Calculated properties

With r²SCAN molecular dynamics, we obtain for one impact of a neutral 25 eV Xe atom on clean m-HfO₂(1̄11) (normally incident, aimed 0.80 Å from O at depth 1.2 Å and 1.59 Å from Hf at depth 1.2 Å, substrate temperature 0 K, depths relative to the highest substrate atom, negative above it) (remark: one trajectory, not a mean) a kinetic energy of the projectile (at 1.3 fs) of 25.05 eV, a kinetic energy of the projectile (at 11.6 fs) of 25.08 eV, a kinetic energy of the projectile (at 22.3 fs) of 24.98 eV, a kinetic energy of the projectile (at 33 fs) of 24.10 eV, a kinetic energy of the projectile (at 43.9 fs) of 20.30 eV and a kinetic energy of the projectile (at 58 fs) of 9.51 eV.